Calculations on the gas-phase dissociation BMe2(dmae) → BMe2 + dmae (dmae: 2-dimethylaminoethoxo) with B2GP-PLYP-D3(BJ)//ωB97X-D3(BJ) (remark: not checked against measurements) yield a BDE(0 K) of 5.95 eV.

With r2SCAN-D4//ωB97X-D3(BJ), we obtain for the gas-phase dissociation Ti(SiH3)(NMe2)3 → Ti(SiH3)(NMe2)2 + NMe2 (remark: not checked against measurements) a BDE(0 K) of 3.56 eV.

Calculations on the gas-phase dissociation AsH(NEtMe)2 → AsH(NEtMe) + NEtMe with PBE0-D3(BJ)//ωB97X-D3(BJ) (remark: not checked against measurements) yield a BDE(0 K) of 2.15 eV.

With CCSD(T)//ωB97X-D3(BJ), we obtain for gas-phase ReO₂F₃ fragmenting into ReO₂F₂ and atomic fluorine (remark: not checked against measurements; some of this molecule's thresholds have a large triples correction) a BDE(0 K) of 4.13 eV.

With r2SCAN-D4//ωB97X-D3(BJ), we obtain for the gas-phase dissociation AlMe2(hmds) → AlMe(hmds) + CH3 (hmds: bis(trimethylsilyl)amido) (remark: not checked against measurements) a BDE(0 K) of 3.31 eV.

With ωB97M-V//ωB97X-D3(BJ), we obtain for the gas-phase dissociation Ni(OH)(dmap) → Ni(dmap) + OH (dmap: 1-dimethylamino-2-propoxo) (remark: not checked against measurements) a BDE(0 K) of 4.14 eV.

Calculations on the gas-phase dissociation ScH(tBu)2 → Sc(tBu)2 + H with r2SCAN-D4//ωB97X-D3(BJ) (remark: not checked against measurements) yield a BDE(0 K) of 3.12 eV.

Calculations on the gas-phase dissociation SnCl2(OMe2) → SnCl2 + Me2O with CCSD(T)//ωB97X-D3(BJ) (remark: not checked against measurements) yield a BDE(0 K) of 0.78 eV.